Computed values

* Mg2NiZnGeSi (Pmm2), spin-orbit: if heavy: r²SCAN intrinsic (phonon-limited) resistivity along the easy transport direction at 300 K 8.64 μΩ-cm, ratio of the resistivity along the least conductive direction to that along the most conductive 2.07, electrical resistivity due to phonon scattering at 77 K in the Ziman approximation, using r2SCAN with any correction for spin-orbit interaction 1.55 μΩ-cm, r2SCAN phonon-limited temperature coefficient of resistivity α at 300 K with any correction for spin-orbit coupling 0.374 % per K, Drude momentum relaxation time of electrons at 300 K in r2SCAN, with any spin-orbit coupling correction included 16.0 fs, unscreened free-carrier plasma energy (r2SCAN meta-GGA, any SOC correction included) 5.27 eV